DFT results

* AgIn₈La₂ in P4/mmm, Sᵢ center: r2SCAN meta-GGA (remark: with one In atom pushed out of its site, with the framework broken) binding energy of one added S atom 1.62 eV
* ordered Hf₁.₅Zr₀.₅N in C2/m, Sᵢ center: r2SCAN meta-GGA binding energy of one added S atom 1.95 eV, volume that one added S atom takes up 11.7 Å³, change of the cell's net moment with one S atom added 0.00 μB
* Ba₃Nb₁₆O₂₃ in Cmmm, Sᵢ center: r2SCAN meta-GGA binding energy of one added S atom -2.44 eV, volume that one added S atom takes up 17.5 Å³, change of the cell's net moment with one S atom added 0.91 μB
* Ba2Ru7O18 in P-1, interstitial S: r2SCAN meta-GGA (remark: with the framework broken) binding energy of one added S atom -0.76 eV